{"compound": "pristine tetragonal W2N (001), isostructural with β-Mo2N", "system": "ordered monolayer of the carboxylic acid C5H10O2 (R-COOH → RCOO* + ½ H2, R = butyl), areal density 5.46 nm⁻², 1-molecule supercell", "method": "BEEF-vdW on rev-vdW-DF2 geometries", "remark": "not checked against measurements", "bare-substrate work function [eV]": 4.18}
{"compound": "gallium zinc oxide (amorphous, 5 Ga per 1 Zn)", "system": "Ga atom (bonded to 5 O; to 4 O without the defect; 2.71 Å from the defect) at interstitial H (charge -1; as a hydroxyl; nearest metals Ga at 2.3 Å, Ga at 2.6 Å, Ga at 2.7 Å, Zn at 3.0 Å and Ga at 3.2 Å)", "method": "DFT (r2SCAN)", "remark": "not checked against measurements; a learned potential made the glass; metals trap two of the electrons; includes a lasting rearrangement of the glass; without the cell's charged background, about 0.2 eV higher per unit of positive charge; with the core hole its sign may differ", "initial-state ΔBE(Ga 1s) vs. the Ga mean in the defect-free film [eV]": -0.10, "Ga 1s binding energy shift in the initial-state approximation, relative to the same atom without the defect [eV]": -0.16}
{"compound": "alpha-quartz SiO2", "space_group": "P3221", "system": "C on Si's site next to Zr on Si's site, charge +1, spin 1/2, about C1 symmetry, nucleus: Si with 4 O at 1.60 to 1.68 Å, 1.68 Å from the atom with the most spin", "method": "r2SCAN on HSE06 geometries", "N↑ − N↓ in the atom's Voronoi cell [electrons]": -0.011}
{"compound": "two-layer MgBr2 with antiparallel alignment and atomic planes ordered AbC AcB from bottom to top", "system": "anion positions in capital letters, lowest atomic plane first", "method": "optB86b-vdW", "remark": "not checked against measurements", "electrostatic potential offset between vacuum plateaus (top minus bottom) [mV]": -2.2, "interlayer shear mode frequency in the rigid-layer approximation [cm-1]": 14.7, "interlayer breathing mode frequency in the rigid-layer approximation [cm-1]": 31.8, "V_top − V_bottom (mean electrostatic potential at each layer's atoms) [mV]": -1.9}